Calculated properties

tetragonal magnesium telluride (MgTe) (P4<sub>2</sub>/mnm) (uniaxial strain ε = +1% along [100]) was studied in DFT-HSE06 (remark: doubtful: the k-points may have missed a band edge, or a crossing of bands), where its calculated band gap equals 3.29 eV. When unstrained MgTe (phase not stated) is measured, the band gap is 3.49 eV. pyrochlore scandium disilicate (Fd-3m) was studied in DFT-HSE06, where its calculated band gap equals 5.67 eV. Within DFT-r2SCAN, tetragonal V<sub>2</sub>CoIrSi<sub>2</sub> (P-4m2) (at the lattice parameters of Nb<sub>2</sub>CoIrSi<sub>2</sub>) is found to have a calculated band gap of 0.59 eV. Within r2SCAN+D3(BJ), monoclinic C<sub>10</sub>H<sub>8</sub>As<sub>3</sub>O<sub>6</sub>Ta (C2) is found to have a calculated band gap of 1.84 eV. Within DFT-PBEsol, monoclinic SrTaH<sub>7</sub> (P2<sub>1</sub>/m) (pressurized to 12 GPa) (remark: doubtful: the gap is so narrow that the bands may be crossed or inverted) is found to have a calculated band gap of 0.08 eV. monoclinic Hf<sub>3</sub>Se<sub>4</sub>Te<sub>2</sub> (C2/m) was studied in HSE06+D3(BJ), where its calculated band gap equals 0.46 eV. Within B1WC, tetragonal BaScGeF (P4/nmm) (at the lattice parameters of BaScSiF) is found to have a calculated band gap of 1.54 eV. Within HSE12, rhombohedral ordered AlP<sub>0.2</sub>Sb<sub>0.8</sub> (R3m) ((0001) in-plane biaxial strain of +0.5%) is found to have a calculated band gap of 1.14 eV.